First-principles data

MACE-MPA-0 (machine-learned potential) run on PdScP (Pnma) finished: V/N = 16 Å3/atom
DFT-PBEsol run on PtLaMg₂ (Cmcm) finished: bulk modulus = 66 GPa
DFT-HSE06 run on ZnCu₂IrSc₄ (R3̄m) finished: calculated bandgap energy = 0.0 eV
r2SCAN+D3(BJ)-ATM run on Sc2InAl5N8 (Pm), neutral N vacancy (site 5 of 8), 32-atom cell, from the pure elements (remark: doubtful: it includes the strain energy of another functional's geometry) finished: ΔEf = 2.9 eV
MS0 run on Pt₂ThSi₂ (Fmmm) finished: density of states within about 0.4 eV of the Fermi energy = 0.504 states/eV per atom
optB88-vdW run on CuSrO₂, (100)-oriented film, ~9 Å thick, outermost Cu replaced by Co finished: total magnetic moment per atom = 0.2 Bohr magnetons per atom
r2SCAN+SOC run on PdZrSb2 (P4/nmm) (remark: doubtful: it includes the strain energy of another functional's geometry) finished: E_f = -0.6 eV/atom
HISS+SOC run on ZnCdTe₂ (P3m1) finished: calculated width of the largest electronic gap close to EF = 1.682 eV, calculated energy gap between occupied and unoccupied states = 1.682 eV
DFT-HSE06 run on ZnTlCl₃(001) slab (C2/m), 19.4 Å thick film (remark: doubtful: the cell may not be fully relaxed) finished: ionization potential = 7.8 eV
BEEF-vdW run on Al₃Cu₄Ag(112̄0) slab (P3m1), 6.8 Å thick film finished: electron work function = 4.5 eV
MGGAC run on AlInPSb (P222₁), As_Sb, x_As = 12.5% finished: calculated width of the largest electronic gap close to EF = 1.228 eV, calculated energy gap between occupied and unoccupied states = 1.228 eV
HSEsol run on Nb2Mo2CN3 (P2/m), (110) surface, 7.6 Å film finished: calculated bandgap energy = 0.0 eV
PET-OMat-S (machine-learned potential) run on HgGeS (P3m1) finished: elastic stiffness constant C44 = 0.54 GPa, Poisson's ratio νH in the Hill approximation = 0.291
DFT-PBEsol run on BiRhS (P2₁3) finished: V/N = 19 Å3/atom
DFT-HSE06 run on ZnAu₄(101̄1) slab (R3̄m), 5.0 Å thick film finished: density of states within about 0.2 eV of the Fermi energy = 0.259 states/eV per atom
DFT-PBEsol run on CdMgTe₂ (Pmc2₁) finished: calculated width of the largest electronic gap close to EF = 1.481 eV, calculated energy gap between occupied and unoccupied states = 1.481 eV
MACE-MPA-0 (machine-learned potential) run on RhThSb (F4̄3m) finished: V/N = 25 Å3/atom
PET-OMat-S (machine-learned potential) run on AgH₂SO₅ (P1̄), V_Ag⁰ (site 2 of 2), 36-site supercell, all Δμ = 0 relative to the elemental phases finished: ΔEf = 1.8 eV
r2SCAN+rVV10 run on YNbSn (P4/nmm), (100) surface, 10.4 Å film finished: electron work function = 3.8 eV
DFT-PBEsol run on SrPd2Al (R-3m), (11-20) surface, 8.7 Å film finished: surface formation energy = 1.1 J m⁻²
r2SCAN+SOC run on Pd₇Pt₂ (P6̄2m), V_Pt⁰, 27-atom supercell, Pd-rich conditions (remark: doubtful: it includes the strain energy of another functional's geometry) finished: ΔEf = 1.4 eV
DFT-PBEsol run on AgSrGe₃(100) slab (I4mm), 9.1 Å thick film finished: surface formation energy = 0.6 J m⁻²
DFT (LDA) run on SrMgZnGa2 (I-4m2), Cd substituting for Ga, 1 in 10 finished: density of states within about 0.4 eV of the Fermi energy = 0.439 states/eV per atom
DFT-PBEsol run on Mo₂W₃Nb₂ (R3̄m), V_W⁰ (next to 6 Mo and 2 W), 28-site supercell, all Δμ = 0 relative to the elemental phases finished: ΔEf = 4.7 eV